Simulation summary

When Mn2AuTe6 (space group Pnnm) is calculated with r2SCAN, the heat of formation is -0.28 eV per atom. We ran r²SCAN+rVV10 on RbZr2OTe2 (space group P4/mmm) and found that its density is 5.56 g/cm3, its E_compound − E_competing phases is 39 meV/atom, its cohesive energy (E_coh) is 5.19 eV per atom and its density of states at the Fermi level is 0.25 per eV per atom. When SrGa4O7 (space group C2/c) is calculated with HSE06, the magnetic moment per atom is 0.00 Bohr magnetons per atom. We ran r2SCAN on NbCoRu (space group P6_3/mmc) and found that its maximum local magnetic moment is 0.65 Bohr magnetons, its saturation magnetization is 0.00 T, its absolute DOS spin polarization at EF is 0.00 % and its energy gain of the FM state over the most stable alternative spin configuration is -7 meV per magnetic atom.